DFT results

Q: What does transition-state theory on HSE06-D3(BJ)//r2SCAN+rVV10 give for tris(dimethylamino)silane adsorbed on a full inhibitor layer of (dimethylamino)trimethylsilane (bound by SiMe3(NMe2) + H* → SiC3H9* + C2H7N; 2.8 per nm²), less one molecule per cell, on amorphous SiO2 surface bearing 4.1 OH groups per nm² (supercell area 1.45 nm², p_gas = 10 Pa) (remark: not checked against measurements; one patch of a glass that a learned potential made; the slab has a lower form; with estimated vibrations)?
A: The lg θeq for molecular adsorption at 250 °C, with no reactions considered is -7.8.